We ran DFT-r2SCAN on substitutional La at the Si site in an amorphous SiO2 stack between TaN(001) electrodes with 4.0 extra O/nm² (9.6 Å from the electrode's outer plane at interface 1, in the amorphous SiO2, at a site bonded to 4 O, 8.0×10¹³ per cm²) (remark: one site in one model; the defect moves or rebonds away from this site) and found that its charge state of the defect when the electrode sets the Fermi level is -1 e, its defect-to-electrode electron transfer (Bader charge analysis) is -0.40, its charge state of the La atom by Bader charge partitioning is 2.23 e and its distance from the La atom to its nearest bonded neighbour, O is 2.160 Å.